Computed values

r2SCAN+rVV10 gives Sr4AsSe2Cl (space group I4/mmm) a shortest Sr–As distance of 3.00 angstrom, a shortest Sr–Cl distance of 3.10 angstrom and a shortest Sr–Se distance of 3.11 angstrom.

r2SCAN+rVV10 predicts that Cs<sub>2</sub>LiHgBr<sub>5</sub> (space group No. 36) has a shortest Li–Br distance of 2.44 angstrom, a shortest Hg–Br distance of 2.62 angstrom and a shortest Cs–Br distance of 3.50 angstrom.

r2SCAN meta-GGA gives potassium thallium thulium fluoride (KTl2TmF6) (space group #14) a shortest Tm–F distance of 2.13 angstrom, a shortest K–F distance of 2.60 angstrom and a shortest Tl–F distance of 2.73 angstrom.

r2SCAN meta-GGA predicts that Sc<sub>2</sub>NiCu (space group No. 123) has a shortest Sc–Cu distance of 2.76 angstrom and a shortest Sc–Ni distance of 2.76 angstrom.

r2SCAN meta-GGA gives CdZn4Se5 (space group P3m1) a shortest Zn–Se distance of 2.45 angstrom and a shortest Cd–Se distance of 2.59 angstrom.

r2SCAN meta-GGA predicts that BaMgRhSi (space group No. 129) has a shortest Rh–Si distance of 2.37 angstrom, a distance between nearest magnesium atoms of 2.91 angstrom and a shortest Ba–Si distance of 3.41 angstrom.

r2SCAN meta-GGA gives Y<sub>3</sub>Ag<sub>2</sub>Si<sub>3</sub> (space group No. 63) a distance between nearest silicon atoms of 2.38 angstrom, a shortest Ag–Si distance of 2.58 angstrom and a shortest Y–Si distance of 2.94 angstrom.

r2SCAN meta-GGA gives NaLaP<sub>2</sub>O<sub>7</sub> (space group No. 62) a shortest P–O distance of 1.51 angstrom, a shortest Na–O distance of 2.29 angstrom and a shortest La–O distance of 2.40 angstrom.

r2SCAN+rVV10 predicts that CoPd<sub>3</sub>Te<sub>8</sub> (space group No. 12) has a shortest Co–Te distance of 2.56 angstrom and a shortest Pd–Te distance of 2.68 angstrom.

r2SCAN meta-GGA gives TlMgPS<sub>4</sub> (space group No. 11) a shortest P–S distance of 2.03 angstrom, a shortest Mg–S distance of 2.54 angstrom and a shortest Tl–S distance of 3.15 angstrom.

r2SCAN+rVV10 predicts that SrAu<sub>3</sub>Sb<sub>2</sub> (space group No. 2) has a shortest Au–Sb distance of 2.66 angstrom and a shortest Sr–Au distance of 3.23 angstrom.

r2SCAN meta-GGA predicts that Fe<sub>4</sub>ZnGe (space group No. 12) has a distance between nearest iron atoms of 2.46 angstrom, a shortest Fe–Ge distance of 2.52 angstrom and a shortest Fe–Zn distance of 2.53 angstrom.

r2SCAN meta-GGA predicts that NbCoB3 (space group Cmcm) has a distance between nearest boron atoms of 1.78 angstrom, a shortest Co–B distance of 1.99 angstrom and a shortest Nb–B distance of 2.39 angstrom.

r2SCAN meta-GGA predicts that YbAcS<sub>3</sub> (space group No. 63) has a shortest Yb–S distance of 2.62 angstrom and a shortest Ac–S distance of 2.96 angstrom.

r2SCAN meta-GGA gives MgRhZn (space group No. 38) a shortest Mg–Rh distance of 2.60 angstrom, a shortest Mg–Zn distance of 2.65 angstrom and a shortest Rh–Zn distance of 2.67 angstrom.

r2SCAN meta-GGA predicts that titanium gold nitride (Ti2AuN) (space group #63) has a shortest Ti–N distance of 2.05 angstrom and a distance between nearest gold atoms of 2.70 angstrom.